Computed values

We ran r2SCAN+U on Sr4CoTaO8 [Cmmm] and found that its shear modulus is 84.4 GPa, its Young's modulus is 211 GPa, its Poisson ratio is 0.25, its density is 6.34 g/cm³, its hydrostatic bulk modulus is 141 GPa and its universal anisotropy index is 0.14. We ran r2SCAN on HfNiCuAl [F-43m] and found that its shear modulus is 60.4 GPa, its Young's modulus is 161 GPa, its Poisson ratio is 0.33, its density is 9.60 g/cm³, its hydrostatic bulk modulus is 162 GPa and its universal anisotropy index is 0.51. When Cr2FePd9 [P4/mmm] is calculated with r2SCAN, the shear modulus is 60.8 GPa, the Young's modulus is 163 GPa, the Poisson ratio is 0.34, the density is 10.6 g/cm³, the hydrostatic bulk modulus is 172 GPa and the universal anisotropy index is 1.4. When In3Ga2 [P4/mbm] is calculated with r2SCAN, the shear modulus is 6.9 GPa, the Young's modulus is 19.7 GPa, the Poisson ratio is 0.43, the density is 6.88 g/cm³, the hydrostatic bulk modulus is 45.4 GPa and the universal anisotropy index is 0.59. When Sr4RhCu3 [Pmm2] is calculated with r2SCAN, the shear modulus is 16.5 GPa, the Young's modulus is 42.1 GPa, the Poisson ratio is 0.28, the density is 4.85 g/cm³, the hydrostatic bulk modulus is 31.2 GPa and the universal anisotropy index is 0.65. We ran r2SCAN on La5Sc [Cmmm] and found that its shear modulus is 17.9 GPa, its Young's modulus is 42.8 GPa, its Poisson ratio is 0.20, its density is 5.75 g/cm³, its hydrostatic bulk modulus is 23.6 GPa and its universal anisotropy index is 0.63. When Ba3TiO5 [I4/mcm] is calculated with r2SCAN, the shear modulus is 38.1 GPa, the Young's modulus is 97.8 GPa, the Poisson ratio is 0.28, the density is 5.64 g/cm³, the hydrostatic bulk modulus is 74.7 GPa and the universal anisotropy index is 0.26. We ran r2SCAN+rVV10 on Ag2HgSiTe2Se2 [C2] and found that its shear modulus is 12.0 GPa, its Young's modulus is 32.2 GPa, its Poisson ratio is 0.35, its density is 6.44 g/cm³, its hydrostatic bulk modulus is 34.1 GPa and its universal anisotropy index is 0.92. When TaSe3 [P2_1/m] is calculated with r2SCAN+rVV10, the shear modulus is 29.9 GPa, the Young's modulus is 75.9 GPa, the Poisson ratio is 0.27, the density is 8.13 g/cm³, the hydrostatic bulk modulus is 48.5 GPa and the universal anisotropy index is 3.6. We ran r2SCAN on VPd2Au [Pmmm] and found that its shear modulus is 66.3 GPa, its Young's modulus is 176 GPa, its Poisson ratio is 0.33, its density is 12.5 g/cm³, its hydrostatic bulk modulus is 171 GPa and its universal anisotropy index is 0.82. When Ba4SeSI2 [P2/m] is calculated with r2SCAN+rVV10, the shear modulus is 17.5 GPa, the Young's modulus is 44.9 GPa, the Poisson ratio is 0.28, the density is 5.05 g/cm³, the hydrostatic bulk modulus is 34.3 GPa and the universal anisotropy index is 3.0. When SrPt2InSb [P21/m] is calculated with r2SCAN, the shear modulus is 21.9 GPa, the Young's modulus is 60.9 GPa, the Poisson ratio is 0.39, the density is 10.2 g/cm³, the hydrostatic bulk modulus is 94.9 GPa and the universal anisotropy index is 1.3. We ran r2SCAN on NaBi2Sb3O11 [Pn-3] and found that its shear modulus is 59.9 GPa, its Young's modulus is 155 GPa, its Poisson ratio is 0.29, its density is 7.55 g/cm³, its hydrostatic bulk modulus is 125 GPa and its universal anisotropy index is 0.67. We ran r2SCAN on LaRh4Zn8 [I4/mmm] and found that its shear modulus is 48.5 GPa, its Young's modulus is 129 GPa, its Poisson ratio is 0.33, its density is 8.75 g/cm³, its hydrostatic bulk modulus is 127 GPa and its universal anisotropy index is 2.2. We ran r2SCAN on VPt6In [P4/mmm] and found that its shear modulus is 84.7 GPa, its Young's modulus is 227 GPa, its Poisson ratio is 0.34, its density is 17.9 g/cm³, its hydrostatic bulk modulus is 234 GPa and its universal anisotropy index is 0.22. When BiInSn2Te4 [I-4m2] is calculated with r2SCAN+rVV10, the shear modulus is 23.9 GPa, the Young's modulus is 61.2 GPa, the Poisson ratio is 0.28, the density is 7.00 g/cm³, the hydrostatic bulk modulus is 45.8 GPa and the universal anisotropy index is 3.8. We ran r2SCAN on ZrNbW [Imma] and found that its shear modulus is 58.8 GPa, its Young's modulus is 159 GPa, its Poisson ratio is 0.35, its density is 10.6 g/cm³, its hydrostatic bulk modulus is 180 GPa and its universal anisotropy index is 0.10. When Sc8RhGa2 [C2/m] is calculated with r2SCAN, the shear modulus is 30.6 GPa, the Young's modulus is 80.6 GPa, the Poisson ratio is 0.32, the density is 4.31 g/cm³, the hydrostatic bulk modulus is 73.6 GPa and the universal anisotropy index is 1.2. When Y2Pd4InSn [P-3m1] is calculated with r2SCAN, the shear modulus is 38.9 GPa, the Young's modulus is 105 GPa, the Poisson ratio is 0.34, the density is 8.62 g/cm³, the hydrostatic bulk modulus is 111 GPa and the universal anisotropy index is 0.06. We ran r2SCAN on La3SbO3 [C2/m] and found that its shear modulus is 35.7 GPa, its Young's modulus is 94.0 GPa, its Poisson ratio is 0.32, its density is 6.26 g/cm³, its hydrostatic bulk modulus is 84.7 GPa and its universal anisotropy index is 0.16. When La2Pt3AgGa4 [P-4m2] is calculated with r2SCAN, the shear modulus is 24.0 GPa, the Young's modulus is 67.5 GPa, the Poisson ratio is 0.40, the density is 10.4 g/cm³, the hydrostatic bulk modulus is 117 GPa and the universal anisotropy index is 2.2. We ran r2SCAN on YAgSn [P-62m] and found that its shear modulus is 43.5 GPa, its Young's modulus is 110 GPa, its Poisson ratio is 0.27, its density is 7.40 g/cm³, its hydrostatic bulk modulus is 78.0 GPa and its universal anisotropy index is 0.28. We ran r2SCAN+U on Ba4FeTaO8 [Cmmm] and found that its shear modulus is 52.9 GPa, its Young's modulus is 137 GPa, its Poisson ratio is 0.29, its density is 6.85 g/cm³, its hydrostatic bulk modulus is 111 GPa and its universal anisotropy index is 0.20. When ordered CoAs0.5P0.5 [P2_1/m] is calculated with r2SCAN, the shear modulus is 98.0 GPa, the Young's modulus is 248 GPa, the Poisson ratio is 0.27, the density is 7.56 g/cm³, the hydrostatic bulk modulus is 176 GPa and the universal anisotropy index is 0.21.